At the SevenNet-0 (machine-learned potential) level, PdSrPO6 (P312, no. 149) shows a cell volume per atom of 12.9 Å³/atom.
At the RS-DDH level, LaYO3 (lanthanum yttrium oxide) (Pm-3m, no. 221) (remark: doubtful: the result may have an error that comes from the set-up or the analysis) shows a strong-absorption onset (α = 10 μm⁻¹) of 4.187 eV, a reflectivity at 589 nm of 13.78 %, an optical constant n at 589 nm of 2.181, an optical constant k at λ = 589 nm of 0.000, an optical constant n at 193 nm of 2.486 and an optical constant k at λ = 193 nm of 1.468.